{"formula": "TiCuAl3", "sg": "P3m1", "xc": "DFT (PBEsol)", "volume per atom [A^3/atom]": 16}
{"formula": "GeSb2Te4", "sg": "R-3m", "xc": "DFT (PBEsol)", "volume per atom [A^3/atom]": 29}